[HSE06 on r²SCAN geometries] low-density amorphous InGaZnO4 (5.24 g/cm³), O atom (bonded to 2 Ga and 1 Zn; 3.12 Å from the defect) at an O vacancy holding two H (charge +2; as one H on metal and a hydroxyl; the missing O was bonded to 2 In and 1 Ga; nearest metals Ga at 1.8 Å, In at 2.3 Å, In at 2.4 Å, Ga at 3.2 Å and In at 3.4 Å) (remark: such values missed their lab check; a learned potential made the glass): ¹⁷O C_Q = -4.90 MHz
[rev-vdW-DF2] the reaction CH2CCHCCH2* → CH2CCHCCH* + H* on Si-terminated PtSi(011) (axes b < a < c): carbon-hydrogen distance in the activated complex (bond being broken) = 1.67 angstrom, magnitude of the TS imaginary frequency with the slab atoms held fixed = 1162 1/cm, net Bader charge of the adsorbate at the transition state = -2.21 e, ΔE_ZPE‡ for the forward reaction = -0.17 eV